With ωB97X-D3(BJ), we obtain for the gas-phase reaction TaBr2F3 + HF → TaBrF4 + HBr a distance between the newly bonded Ta and F atoms in the first product of 1.85 Å, a BO_Mayer(Ta–F) of the new bond in product 1 of 1.08, a Ta Hirshfeld charge (first product) of 0.90 e, a H-Br bond length in the second product (bond formed by the reaction) of 1.42 Å and a Mayer bond order (MBO) of the newly formed H–Br bond in the second product of 0.99.
With ωB97X-D3(BJ), we obtain for the gas-phase insertion TaF5 + SiHCl → Ta(SiHClF)F4 a r(Ta–F) of the reacting bond in the first reactant of 1.85 Å, a BO_Mayer(Ta–F) of the reacting bond in reactant 1 of 1.07 and a q_Hirshfeld(Ta) in the first reactant of 1.04 e.